Calculations on the 99Ru Mössbauer effect in Y2Ru5AlSi2 (P4/mbm) with DFT-r2SCAN yield a ⟨δ⟩ relative to Ru metal of -0.39 mm/s.

With DFT-r2SCAN, we obtain for the 99Ru Mössbauer effect in Hf2Ru5GeB2 (P4/mbm) a ⟨δ⟩ relative to Ru metal of -0.28 mm/s.

With DFT-r2SCAN, we obtain for the 99Ru Mössbauer effect in Sc3MoRu4 (P4/mmm) a ⟨δ⟩ relative to Ru metal of -0.06 mm/s.

Calculations on the 99Ru Mössbauer effect in MnRu4Al3 (Pmmm) with DFT-r2SCAN yield a ⟨δ⟩ relative to Ru metal of -0.32 mm/s.

Calculations on the 99Ru Mössbauer effect in Ti4Ru3Cu (Pmmm) with DFT-r2SCAN yield a ⟨δ⟩ relative to Ru metal of 0.09 mm/s.

Calculations on the 99Ru Mössbauer effect in Gd5Ru19P12 (P-62m) with DFT-r2SCAN yield a ⟨δ⟩ relative to Ru metal of -0.39 mm/s.

Calculations on the 99Ru Mössbauer effect in RuAsTe (P21) with DFT-r2SCAN yield a ⟨δ⟩ relative to Ru metal of -0.48 mm/s.

With DFT-r2SCAN, we obtain for the 99Ru Mössbauer effect in MgZr5Ru4 (P4/mmm) a ⟨δ⟩ relative to Ru metal of -0.03 mm/s.

Calculations on the 99Ru Mössbauer effect in Sc4Ru5Al (P4/mmm) with DFT-r2SCAN yield a ⟨δ⟩ relative to Ru metal of -0.18 mm/s.

Calculations on the 99Ru Mössbauer effect in Sc2Ru5GaSi2 (P4/mbm) with DFT-r2SCAN yield a ⟨δ⟩ relative to Ru metal of -0.39 mm/s.

Calculations on the 99Ru Mössbauer effect in ZrRu5Al4 (P4/mmm) with DFT-r2SCAN yield a ⟨δ⟩ relative to Ru metal of -0.35 mm/s.

Calculations on the 99Ru Mössbauer spectrum of Ta3FeRu2 (Cmmm) with DFT-r2SCAN yield a ⟨δ⟩ relative to Ru metal of 0.05 mm/s.